First-principles data

r2SCAN+U predicts that inverse spinel Ga2MnO4 in No. 91 has a ρ of 5.76 g/cm3 and an energy relative to competing phases of 41 meV per atom.
r2SCAN+rVV10 predicts that monoclinic ScTl2Cs6Te4F23 in No. 10 has a ρ of 4.77 g/cm3 and a cohesive energy of 3.86 eV atom⁻¹.
r2SCAN meta-GGA gives CuMnS2 in Pnma a ρ of 4.33 g/cm3, an energy relative to competing phases of 20 meV per atom, a cohesive energy of 3.95 eV atom⁻¹ and a density of states at the Fermi energy of 0.13 per eV per atom.
r2SCAN+rVV10 gives cubic Rh2AgSe4 in No. 227 a ρ of 7.16 g/cm3, an energy relative to competing phases of 28 meV per atom, a cohesive energy of 4.08 eV atom⁻¹ and a density of states at the Fermi energy of 0.72 per eV per atom.
HSEsol predicts that tetragonal Zn18Cd17BaSe36 in No. 121 has a ρ of 5.52 g/cm3.
r2SCAN meta-GGA gives YMoTlB3 in P-3m1 a ρ of 8.63 g/cm3, an energy relative to competing phases of 266 meV per atom, a cohesive energy of 5.38 eV atom⁻¹ and a density of states at the Fermi energy of 0.50 per eV per atom.
r2SCAN+rVV10 predicts that NaCl-type BaO (no spin) has a ρ of 6.06 g/cm3 and a cohesive energy of 5.37 eV atom⁻¹. In the lab, BaO (Fm-3m) shows a cohesive energy of 983 kJ/mol (298.15 K, enthalpy of atomisation at 298 K). In the lab, BaO (cubic, Fm-3m) shows a density of 5.992 g/cm³ (single crystal, 298 K).
r2SCAN meta-GGA predicts that orthorhombic Al2GaN3 in No. 44 has a ρ of 4.27 g/cm3, an energy relative to competing phases of 18 meV per atom and a cohesive energy of 5.35 eV atom⁻¹.